First-principles data

gas-phase reaction cyclo[C(CO)CHCHCHCH] → cyclo[CCHCHCHCH] + CO / a collision-limit estimate on ωB97M(2)//PBE0-D3(BJ) with Lindemann falloff (remark: not checked against measurements; the products need a change of spin) / decadic logarithm of the maximum rate coefficient in s⁻¹ at 300 °C in 100 Pa of N2: -9.0